Calculated properties

r2SCAN meta-GGA run on O interstitial near the interface between Al2O3 and As-terminated In0.5Ga0.5As(001), 0.4 Å into the In0.5Ga0.5As from interface 1, the upper As-terminated (001) face of In0.5Ga0.5As against Al2O3, bonded to 3 Al at charge 0, bonded to 3 Al at charge -2 (remark: one site in one model; shallow levels aren't counted; the defect moves or rebonds away from this site; its depth differs with its charge) finished: stable charge state q for EF anywhere in the In0.5Ga0.5As band gap = -1 e
r2SCAN meta-GGA run on single indium vacancy near the interface of fully strained In0.5Ga0.5As on (001)-oriented InP, 2.2 Å into the In0.5Ga0.5As from interface 1, at a site bonded to 4 As (remark: one site in one model; shallow levels aren't counted; the defect moves or rebonds away from this site) finished: stable charge state q for EF anywhere in the In0.5Ga0.5As band gap = 1 e